Computed values

crystal  space group  system  functional  remark  result
the reaction SiCl2OC(CH3)(CHC(CH3)(O))* → acac* + SiCl2* on Si-terminated CoSi2(111)  -  acac: acetylacetonate  harmonic transition-state theory on RPBE//rev-vdW-DF2  -  log10(kf/s⁻¹) at 200 °C 12.2; log10(kf/s⁻¹) at 300 °C 12.6; log10(kf/s⁻¹) at 400 °C 13.0; log10(k_rev/s⁻¹) at 300 °C, per site at unit coverages 9.7
low-density amorphous structure of InGaZnO4 at 5.53 grams per cubic centimetre  -  O atom (bonded to 1 In, 1 Ga and 1 Zn; 2.55 Å from the defect) at an O vacancy holding two H (charge 0; as two H on metals; the missing O was bonded to 2 In and 2 Zn; nearest metals In at 2.0 Å, Zn at 2.2 Å, In at 2.3 Å, Zn at 2.5 Å and Zn at 3.5 Å)  r2SCAN  such values missed their lab check; a learned potential made the glass  ¹⁷O quadrupolar coupling constant C_Q 5.13 MHz; quadrupolar asymmetry 0.82
CF3 adsorbed on Mo(110)  -  -  rev-vdW-DF2  this method missed its lab check  ΔEf (vs. HF(g), CH4(g), H2(g)) 1.85 eV
sinoite (Si2ON2)  -  Pt_Si  r2SCAN  -  nearest-neighbour Pt–O distance, charge state +2 1.85 Å; distance of the Pt atom from the lattice site, charge +2 0.22 Å; nearest-neighbour Pt–O distance, charge state +1 1.91 Å; distance of the Pt atom from the lattice site, charge +1 0.29 Å; nearest-neighbour Pt–N distance, charge state 0 1.98 Å; distance of the Pt atom from the lattice site, charge 0 0.38 Å
Zn in place of one Al atom 4.0 Å below the Al-terminated Al3Ta(110) surface  -  -  r2SCAN+rVV10 on rescaled rev-vdW-DF2 geometries  the same calculation in rev-vdW-DF2 missed its lab check on pure metals  Zn-for-Al substitution energy vs. solid zinc and aluminum 0.37 eV
amorphous SiO2 surface with a coverage of 4.1 OH/nm²  -  etch step (*O)3SiF + HCOOH(g) → (*O)2SiF(OCHO) + *OH (HCOOH breaking the Si-O back bond), cleavage of the 1.63 Å bond of the Si initially coordinated by F at 1.59 Å and O at 1.60, 1.61 and 1.63 Å, cell area 1.45 nm²  HSE06-D3(BJ)//r2SCAN+rVV10  r2SCAN+rVV10 missed its lab check on barriers; one patch of a glass that a learned potential made; one site of one small amorphous model; the reference surface relaxed to a lower form; the surface is metastable, as it has a lower form  activation barrier relative to the adsorbed reactants 1.28 eV; barrier height relative to the separated reactants 0.46 eV; backward activation energy Ea,b 1.31 eV
hydroxylated anatase TiO2(001) surface (4.7 terminal OH/nm²)  -  Ti atom (in C4H13N2OTi; bonded to 2 N and O, and to 2 O of the surface) of the adsorbed product of the step O-Ti(NMe2)3* + H2O → O-Ti(NMe2)2(OH)* + HNMe2 (earlier: Ti(NMe2)4 binds at O-H and loses NMe2 as HNMe2), adsorption density 0.78 nm⁻²  PBEsol ΔSCF on r2SCAN+rVV10 geometries  its lab check passed, but had no case like this; the real surface's full reconstruction is left out; its calibration, in a metal, may not carry over; the product may have lower forms; less sure for a transition metal in a compound  Ti 2p3/2 binding energy (referenced to the vacuum level of the adsorbate-free surface, calibrated to one measured line) 461.45 eV
4-atom nickel cluster on the (111) surface of copper  -  lowest-energy structure found, unreacted with the surface  RPBE  the same calculation in r2SCAN+rVV10 missed its lab check  energy gain per atom on clustering of isolated adatoms (positive if clustering is favorable) 0.56 eV; single-atom removal energy, referenced to an isolated adatom on the surface 0.74 eV; energy per atom above the bulk-metal reference 0.99 eV; binding energy per atom relative to free atoms (positive = bound) 3.14 eV; splitting energy into 2-atom + 2-atom adsorbed clusters 1.17 eV
OH-terminated amorphous Al2O3 (7.2 OH nm⁻²)  -  (1,3-cyclohexadiene)(p-cymene)ruthenium adsorbed, slab cell with a surface area of 1.11 nm²  transition-state theory on optB88-vdW//r2SCAN+rVV10  not checked against measurements; includes a surface proton's move; one patch of a glass that a learned potential made; the slab has a lower form  Arrhenius activation energy of molecular desorption at 250 °C 1.37 eV; log10 of the rate constant for non-dissociative desorption in s⁻¹ at 150 °C 2.2; log10 of the rate constant for non-dissociative desorption in s⁻¹ at 250 °C 5.3; log10 of the rate constant for non-dissociative desorption in s⁻¹ at 350 °C 7.4; log10 of the rate constant for non-dissociative desorption in s⁻¹ at 450 °C 8.9
A15 Mo3Si  Pm-3n, no. 223  -  r2SCAN  not checked against measurements  ballistic conductance per unit area across the (001) plane 0.804 ×10¹⁵ S/m²; ballistic conductance per unit area across the (110) plane 0.767 ×10¹⁵ S/m²; ballistic conductance per unit area across the (111) plane 0.766 ×10¹⁵ S/m²; average Sharvin conductance per unit area over all plane orientations 0.781 ×10¹⁵ S/m²
tetragonal polymorph of ZrO2 (P42/nmc) with 6.25% of its cation sites taken by Ba and 6.25% by Mo  -  stress-free, Zr28Ba2Mo2O64 SQS supercell, one configuration  r2SCAN+rVV10  the tetragonal cell is distorted, and is tetragonal only on average  density ρ 6.020 g/cm3; effective polar vibrational mode frequency 222 cm^-1
isolated system of one neutral hydrogen atom and one neutral phosphorus atom  -  P → H (at rest), vs. E_lab, classical scattering on the repulsive part of V(r), lowest state found  scalar-relativistic r2SCAN  not checked against measurements  stopping cross section due to elastic nuclear collisions at 3173 eV 141 eV Å²; stopping cross section due to elastic nuclear collisions at 9518 eV 156 eV Å²; stopping cross section due to elastic nuclear collisions at 31728 eV 143 eV Å²; stopping cross section due to elastic nuclear collisions at 95184 eV 108 eV Å²